formula; space group; system; method; remark; result
HfO4Zr; #7; F–Mg defect pair (F_O–Mg_Hf), ordered alloy, lowest-energy configuration for each charge state; DFT-HSE06; not checked against measurements; "relaxation volume for q = -1, E_F at the VBM 0.8 Å3; relaxation volume for q = -1, E_F at the CBM -0.9 Å3; slope of defect formation energy vs. (001) biaxial tensile strain, charge state -1, Fermi level at VBM 16 meV/%; formation energy change per unit tensile strain under [100] uniaxial stress, q = -1, E_F at the valence band maximum 19 meV/%"
sapphire (Al2O3); -; Li at the Al position (Li_Al), ground-state configuration in each charge state; DFT-HSE06; not checked against measurements; "relaxation volume for q = -2, E_F at the VBM 4.4 Å3; relaxation volume for q = -2, E_F at the CBM -12.0 Å3; slope of defect formation energy vs. (001) biaxial tensile strain, charge state -2, Fermi level at VBM -275 meV/%; formation energy change per unit tensile strain under [100] uniaxial stress, q = -2, E_F at the valence band maximum -96 meV/%"
β-N4Si3; -; Se at the N position (Se_N), ground-state configuration in each charge state; DFT-r2SCAN; not checked against measurements; "relaxation volume for q = +1, E_F at the VBM 11.7 Å3; relaxation volume for q = +1, E_F at the CBM 14.0 Å3; slope of defect formation energy vs. (001) biaxial tensile strain, charge state +1, Fermi level at VBM -275 meV/%; rate of change of the formation energy with uniaxial-stress tensile strain along [100], q = +1, Fermi energy at the valence band edge, lowest value over orientations -199 meV/%; maximum strain derivative of the defect formation energy over orientations, uniaxial tension along [100], charge state +1, Fermi level at the VBM 11 meV/%"
hexagonal La2O3; #164; vanadium at the La position, ground-state configuration in each charge state; DD-r²SCAN; not checked against measurements; relaxation volume in charge state 0 -4.2 Å3
c-In2O3; -; Zr at the In position (Zr_In), ground-state configuration in each charge state; DFT-HSE06; not checked against measurements; "relaxation volume for q = +1, E_F at the VBM -0.6 Å3; relaxation volume for q = +1, E_F at the CBM 5.3 Å3; biaxial strain coefficient of the defect formation energy ((001) plane, tensile positive), lowest value over all orientations, charge state +1, Fermi energy at the valence-band edge 0 meV/%; biaxial strain coefficient of the defect formation energy ((001) plane, tensile positive), highest value over all orientations, charge state +1, Fermi energy at the valence-band edge 12 meV/%; rate of change of the formation energy with uniaxial-stress tensile strain along [110], q = +1, Fermi energy at the valence band edge, lowest value over orientations -3 meV/%; maximum strain derivative of the defect formation energy over orientations, uniaxial tension along [110], charge state +1, Fermi level at the VBM 9 meV/%"
Si-I; -; Ta at an interstitial site (Ta_i), ground-state configuration along the migration path; DFT-PBEsol; the same calculation in r2SCAN missed its lab check; relaxation volume in charge state 0 4.6 Å3
wurtzite GaN; -; Li–O defect pair (Li_Ga–O_N), ground-state configuration in each charge state; HSEsol; not checked against measurements; "relaxation volume in charge state 0 1.5 Å3; slope of the defect formation energy versus biaxial strain in the (001) plane (tensile positive) for charge state 0 -72 meV/%; minimum ∂E_form/∂ε over orientations, uniaxial tension along [100] with lateral relaxation, charge state 0 -25 meV/%; strain sensitivity of the defect formation energy under [100] uniaxial tensile stress, signed maximum over orientations (q = 0) -22 meV/%"
zinc-blende AlAs; F-43m; Co on Al's site, in its lowest form at each charge; DFT-r2SCAN; not checked against measurements; "relaxation volume for q = -1, E_F at the VBM -2.4 Å3; relaxation volume for q = -1, E_F at the CBM 0.7 Å3; slope of defect formation energy vs. (001) biaxial tensile strain, charge state -1, Fermi level at VBM 12 meV/%; formation energy change per unit tensile strain under [110] uniaxial stress, q = -1, E_F at the valence band maximum 6 meV/%"
wurtzite AlN; -; S–vacancy defect pair (S_N–Va_N), ground-state configuration along the migration path; DD-r²SCAN; "the pair may not be bound; a rival form or path lies close; not checked against measurements"; "relaxation volume for q = +2, E_F at the VBM 11.5 Å3; relaxation volume for q = +2, E_F at the CBM 25.5 Å3"
rocksalt CTa; #225; In at the Ta position (In_Ta); DFT-r2SCAN; not checked against measurements; "trace of the relaxation volume tensor 4.2 Å3; biaxial strain coefficient of the formation energy, (001) plane, tensile strain positive -146 meV/%; dE_f/dε (uniaxial stress ∥ [100], tensile ε > 0) -62 meV/%"
m-HfO2; -; Mo at the Hf position (Mo_Hf), ground-state configuration in each charge state; DFT-r2SCAN; not checked against measurements; "relaxation volume for q = -1, E_F at the VBM 3.6 Å3; relaxation volume for q = -1, E_F at the CBM 2.8 Å3"
3C-CSi; -; B at the Si position (B_Si), ground-state configuration in each charge state; DFT-HSE06; not checked against measurements; "relaxation volume in charge state 0 -4.2 Å3; slope of the defect formation energy versus biaxial strain in the (001) plane (tensile positive) for charge state 0 80 meV/%; minimum ∂E_form/∂ε over orientations, uniaxial tension along [110] with lateral relaxation, charge state 0 22 meV/%; strain sensitivity of the defect formation energy under [110] uniaxial tensile stress, signed maximum over orientations (q = 0) 62 meV/%"